DFT results

C₉H₁₄O₅ (P2₁) | r2SCAN+rVV10 shifted to the HSE06 gap | refractive index at 589 nm at 32° to the c axis 1.56 | index of refraction for b-polarized light (589 nm) 1.57 | refractive index for 589 nm light polarised at an angle of 11° to the a-axis 1.60
brownmillerite Ca₂Fe₂O₅ | r2SCAN+U shifted to the HSE06 gap | refractive index for 589 nm light polarised parallel to the a-axis 2.09 | index of refraction for b-polarized light (589 nm) 2.13 | RI at 589 nm (along c) 2.10
C18H15ClN2 (P-1) | r2SCAN+rVV10 shifted to the HSE06 gap | refractive index for 589 nm light polarised at an angle of 44° to the a-axis 1.63 | refractive index at 589 nm at 31° to the c axis 1.92 | refractive index n at 30° from [010] (λ = 589 nm) 2.44
Cs₂FI (P4/nmm) | r2SCAN+rVV10 shifted to the HSE06 gap | n_o(589 nm) 1.70 | RI at 589 nm (along c) 1.69
C₆H₁₅NO₂ (P-1) | r2SCAN+rVV10 shifted to the HSE06 gap | refractive index at 589 nm at 36° to the c axis 1.50 | refractive index n at 55° from [010] (λ = 589 nm) 1.54 | refractive index for 589 nm light polarised at an angle of 28° to the a-axis 1.58
C6H6N2O5 (P-1) | r2SCAN+rVV10 shifted to the HSE06 gap | refractive index at 589 nm at 42° to the c axis 1.47 | refractive index n at 35° from [010] (λ = 589 nm) 1.86 | refractive index for 589 nm light polarised at an angle of 29° to the a-axis 1.93
Cu₂HfSeTe₂ (C2/m) | r2SCAN shifted to the HSE06 gap | index of refraction for b-polarized light (589 nm) 3.66 | refractive index n for 589 nm light polarised normal to (001) 3.98 | refractive index for 589 nm light polarised parallel to the a-axis 4.16
ZnGeTeO6 (P312) | r2SCAN shifted to the HSE06 gap | n_o(589 nm) 1.98 | RI at 589 nm (along c) 1.91